DFT results

When Ga3 Mg1 O1 (Pm-3m) is calculated with r²SCAN+rVV10, the density of states within about 0.2 eV of the Fermi level is 0.408 states/eV per atom.

We ran HSE12 on Rb2ZnF4 (I4/mmm) (on the lattice of Rb2CdF4) and found that its theoretical band gap is 6.93 eV.

When Cl1 N3 Pb1 (P2_1/m) is calculated with r²SCAN, the static permittivity is 42.4.

When Se2 Te2 Ti1 Zr1 (P3m1) (+0.5% axial strain in the [11-20] direction) is calculated with r²SCAN+D3(BJ), the lowest optical phonon at the zone centre (negative if imaginary) is 24.30 cm⁻¹.

When Ba3 S2 Se1 (P-3m1) is calculated with HSE, the theoretical band gap is 2.97 eV.

When Ga2 La1 Sc1 (P4/mmm) (+1% axial strain in the [001] direction) is calculated with r²SCAN, the volume is 22.5 Å³ per atom.

When Cd4HgS5 (I-4) is calculated with HSE, the theoretical smallest direct gap is 1.736 eV.

When Al6 Cu2 Pt3 Ru1 (I4mm) is calculated with PET-MAD-S 1.6 (machine-learned potential), the shear modulus (Hill average) is 58.17 GPa, the Young's modulus (Hill average) is 153.8 GPa, the highest zone-centre vibration of the computed cell is 364.5 cm⁻¹, the Poisson's ratio (Hill average) is 0.322, the longitudinal speed of sound in a polycrystal is 4.757 km/s and the transverse speed of sound in a polycrystal is 2.437 km/s.